First-principles data

* association complex formed by MoI₄ and SiH₂Cl₂ in the gas phase before they exchange ligands to yield MoHI₃ and SiHCl₂I, on the triplet surface: ωB97X-D3(BJ) Mo-I internuclear distance for the bond broken in going from reactants to products 2.53 angstrom, Mo-I MBO (bond broken on reaction) 1.25, Si-H internuclear distance for the bond broken in going from reactants to products 1.47 angstrom, Si-H MBO (bond broken on reaction) 0.94, Mo-H bond distance (bond that forms during the reaction) 4.02 angstrom, Mayer bond order (MBO) of the Mo–H bond created during the reaction 0.00